Calculated properties

crystal	symmetry	method	remark	result	experiment
Bi4Te2S	R-3m, No. 166	DFT-PBE	-	density 7.88 g/cm³; energy above competing phases 7 meV/atom; cohesive energy 2.77 eV/atom; states at Fermi level 0.03 per eV per atom	density 8.3 g/cm³ (joseite B, natural mineral)
YCuZnP2	P3m1	DFT-r2SCAN	-	theoretical band gap 0.18 eV	-
VReO6	P1, No. 1	r²SCAN+rVV10	-	volume 11.9 Å³/atom	-
RbAlF4	P4/mmm, No. 123	r²SCAN+rVV10	-	density 3.79 g/cm³; energy above competing phases 7 meV/atom; cohesive energy 5.05 eV/atom	-
FeGa2O4	I41/amd, No. 141	r²SCAN+rVV10	-	largest atomic moment 3.26 μB; magnetisation 0.00 T; lead of parallel spins over the best other order -21 meV per magnetic atom	-
Cu(IO3)2	P21, No. 4	r²SCAN+rVV10	the magnetic order is undecided	largest atomic moment 0.70 μB; magnetisation 0.09 T; lead of parallel spins over the best other order 0.0 meV per magnetic atom	-
V3Re3FeSi	R3m, No. 160	DFT-r2SCAN	-	density 12.64 g/cm³; cohesive energy 6.10 eV/atom; states at Fermi level 0.318 per eV per atom	-
Na5Mn24O48	P4/m, No. 83	r²SCAN+U	-	volume 10.8 Å³/atom	-